DFT results

spinel cobalt orthogermanate by r2SCAN+U → formation energy -1.59 eV per atom
double perovskite CuLa<sub>2</sub>MnO<sub>6</sub> by DFT-r2SCAN → formation energy -2.70 eV per atom
CoO2 (space group Pnnm) by r2SCAN+U → formation energy -0.89 eV per atom
Ca<sub>2</sub>P<sub>2</sub>Se<sub>6</sub> (space group P2<sub>1</sub>/c) by DFT-r2SCAN → formation energy -1.06 eV per atom
C<sub>2</sub>Na<sub>2</sub>Pt (space group P-3m1) by DFT-r2SCAN → formation energy -0.14 eV per atom
KPd<sub>3</sub>Te<sub>3</sub> (space group P31m) by r2SCAN+rVV10 → formation energy -0.47 eV per atom
Cd<sub>2</sub>Ga<sub>2</sub>Sm (space group Imma) by DFT-r2SCAN → formation energy -0.43 eV per atom
MgO<sub>4</sub>Sc<sub>2</sub> (space group Cmc2<sub>1</sub>) by DFT-PBE → formation energy -3.21 eV per atom
Al<sub>3</sub>Sc<sub>2</sub>Zn (space group P6<sub>3</sub>/mmc) by DFT-r2SCAN → formation energy -0.49 eV per atom
cesium tetrathioantimonate (space group R3c) by DFT-r2SCAN → formation energy -1.09 eV per atom
CoTa (space group P4/mmm), spin-paired calculation by DFT-r2SCAN → formation energy 0.02 eV per atom
NiRbSb<sub>2</sub>Zn<sub>4</sub> (space group P4/mmm) by r2SCAN+rVV10 → formation energy -0.12 eV per atom
K2CoVO4(OH) (space group Ama2) by r2SCAN+U → formation energy -1.94 eV per atom
Be<sub>4</sub>GdRu (space group P-6m2) by DFT-r2SCAN → formation energy -0.10 eV per atom
Mg<sub>3</sub>S<sub>2</sub>Te (space group Cmc2<sub>1</sub>) by r2SCAN+rVV10 → formation energy -1.42 eV per atom
Tl2CdHfSe4 (space group I-42m) by r2SCAN+rVV10 → formation energy -0.88 eV per atom
Co<sub>2</sub>Cu (space group R-3m) by DFT-r2SCAN → formation energy 0.06 eV per atom
BrF<sub>2</sub>Lu (space group P-3m1) by PBE0 → formation energy -3.41 eV per atom
AgCs<sub>3</sub>Te<sub>2</sub> (space group R-3m) by r2SCAN+rVV10 → formation energy -0.98 eV per atom
LiMgPtSb (space group F-43m) by DFT-r2SCAN → formation energy -0.66 eV per atom
half-Heusler PtSnTh by DFT-r2SCAN → formation energy -1.18 eV per atom
Lu<sub>12</sub>Ni<sub>4</sub>PdSn (space group Immm) by DFT-r2SCAN → formation energy -0.46 eV per atom
F<sub>8</sub>Fe<sub>3</sub> (space group C2/m) by r2SCAN+U → formation energy -2.53 eV per atom
MnHf2Cl6 (space group P-3m1) by r2SCAN+U → formation energy -1.69 eV per atom
Li3Co5O8 (space group P2/m) by r2SCAN+U → formation energy -1.51 eV per atom
GdMg<sub>2</sub>N<sub>2</sub> (space group P-3m1) by DFT-r2SCAN → formation energy -0.92 eV per atom
Ca<sub>2</sub>CoFeO<sub>6</sub> (space group P2<sub>1</sub>/c) by DFT-PBE → formation energy -1.86 eV per atom
ILuMoO<sub>7</sub> (space group P-1) by r2SCAN+D4 → formation energy -1.99 eV per atom
Ba<sub>2</sub>GaPd<sub>4</sub>Sn (space group P2<sub>1</sub>/m) by r2SCAN+rVV10 → formation energy -0.69 eV per atom
Ti6Nb2Se (space group P-62m) by DFT-r2SCAN → formation energy -0.16 eV per atom
Fe<sub>3</sub>Mn<sub>3</sub>P<sub>2</sub>Si (space group P-62m) by DFT-r2SCAN → formation energy -0.48 eV per atom
Li<sub>4</sub>MgNiSn<sub>2</sub> (space group P-4m2) by DFT-r2SCAN → formation energy -0.34 eV per atom